CrNi₅Cu₂ intermetallic in I4/mmm, #139 / r2SCAN meta-GGA / nearest-neighbour bond length d(Cr–Ni) 2.47 Å / first-neighbor distance r(Ni–Ni) 2.47 Å / nearest-neighbour bond length d(Ni–Cu) 2.49 Å
Ta₄Ge₂C in Pbam, #55 / r2SCAN meta-GGA / bare plasma frequency ωpl 3.47 eV / Fermi velocity vF (rms) 4.44 ×10⁵ m/s / ρ·λ 19.8 ×10⁻¹⁶ Ω m² / plasma frequency along the direction where it is lowest 3.10 eV / ħω_p (max) 4.03 eV / resistivity × MFP along the best axis 16.4 ×10⁻¹⁶ Ω m²